Computed values

- bismuth-IV, under biaxial strain of -1.5% in the (010) plane: mBEEF near-Fermi-level density of states (DOS, window half-width ≈ 0.2 eV) 0.512 states/eV per atom
- Sc4Pt3Zn (P4/mmm), -0.8% biaxial strain in the (001) plane: DFT (r2SCAN) near-Fermi-level density of states (DOS, window half-width ≈ 0.2 eV) 0.488 states/eV per atom, average in-plane stress (σxx + σyy)/2 (tensile > 0) -1.810 GPa